DFT results

CeRuSi3 [I4mm], (100)-oriented surface, 8.3 Å thin film by PBEsol -> density of states within about 0.2 eV of the Fermi level 1.376 states/eV per atom
double perovskite Y2CoMnO6, (010)-oriented surface, 11.1 Å thin film by HSE12s -> net magnetic moment 0.60 μB per atom
CaCu2As2 [P-3m1], Ge atom occupying an As lattice site, substitution level 1/18 by r2SCAN -> substitution energy 0.85 eV
AgCl4 [C2/m] by r2SCAN+rVV10 -> volume 27.0 Å³ per atom
In2AlGaS3Se, freestanding sheet by r2SCAN (remark: doubtful) -> electron affinity 4.02 eV
Sc4PdAu2Ga [R-3m], neutral Sc-on-Pd antisite, 32-atom cell by r2SCAN+SOC -> density of states within about 0.4 eV of the Fermi level 0.797 states/eV per atom
Ta5Pd [P4/mmm], (110)-oriented surface, 9.3 Å thin film by PBEsol -> work function 4.69 eV
MgSc2Pd4Sn [R-3m], neutral Sn vacancy, 32-atom cell, from the pure elements by HSE06 (remark: doubtful: it includes the strain energy of another functional's geometry) -> formation energy 3.01 eV
Mg2SiO4 [Cmc21], Ru atom occupying a Si lattice site, substitution level 1/6 by WC (remark: doubtful: differences from other cells or methods may come from unequal k-meshes, smearings or other settings) -> largest spin moment on one atom 1.315 μB
FeCo3 [R-3m] by HISS -> density of states within about 0.2 eV of the Fermi level 0.277 states/eV per atom, spin polarisation near the Fermi level -33.52 %, largest spin moment on one atom 3.209 μB
ScGeSbTe4 [P1], neutral Te vacancy defect (next to 1 Ge, 1 Sb and 2 Sc), periodic cell with 28 atoms by TASK -> computed widest gap near the Fermi level 0.365 eV, computed gap between filled and empty levels 0.365 eV
BaSrPt2Ga2 [P-3m1], (11-20)-oriented surface, 4.4 Å thin film by r2SCAN+SOC (remark: doubtful: it includes the strain energy of another functional's geometry) -> surface energy 0.74 J/m²
SiGeO4 [Cmmm], (010) surface, 6.1 Å film by HSE06@PBE -> electron affinity 4.96 eV
AuCu2Ag [P4/mmm] by MACE-MPA-0 (machine-learned potential) (remark: doubtful: the cell and its end members may not have kept one structure) -> energy of mixing from AuCu3 and AuAg3 in the Pm-3m structure 50.80 meV/atom
ThNCl [P4/nmm], (101) surface, 10.5 Å film by HSE12+SOC (remark: doubtful: it includes the strain energy of another functional's geometry) -> surface energy 1.00 J/m²
RbKAgP [Amm2], neutral Ag antisite on the Rb site, 32-atom host supercell, chemical potentials taken from the elemental phases by PET-OMAD-S (machine-learned potential) -> formation energy 1.27 eV